First-principles data

HSE06 gives ordered Na₂Se₀.₂₅S₀.₇₅ [Pm-3m] (remark: doubtful: it includes the strain energy of another functional's geometry) an energy of mixing from Na2Se and Na2S in the Fm-3m structure of 3.637 meV/atom.